Simulation summary

Within GGA-PBE, SnSi4C5 (space group P3m1) (remark: doubtful: it includes the strain energy of another functional's geometry) is found to have an enthalpy of formation of 0.06 eV atom⁻¹.

rhombohedral PtTe (space group No. 166) was studied in GGA-PBEsol, where its D(E) averaged from about 0.2 eV below to about 0.2 eV above E_F equals 0.488 states/eV per atom and its average band velocity magnitude at E_F equals 8.016 10⁵ m/s.

Within GGA-PBE, hexagonal MoTaV₂P₄ (space group No. 187) is found to have a cell volume per atom of 14.3 Å3/atom.

Within revTPSS, InSb (space group Immm) is found to have a computed electronic band gap of 0.00 eV. In experiments on InSb (zincblende, F-43m), the band gap is 0.18 eV (298 K).